{"compound": "La3CoBi", "space_group": "Pm-3m", "method": "r2SCAN+rVV10", "energy of formation [eV per atom]": -0.52}
{"compound": "TlMnPuSe3", "space_group": "Cmcm", "method": "r2SCAN+rVV10", "field gradient Vzz (Tl) [×10²¹ V/m²]": 3.98, "field gradient's asymmetry (Tl)": 0.71, "field gradient Vzz (Mn) [×10²¹ V/m²]": -3.27, "field gradient's asymmetry (Mn)": 0.45, "quadrupole coupling size (Mn) [MHz]": 26.1, "highest NQR line (Mn) [MHz]": 7.55}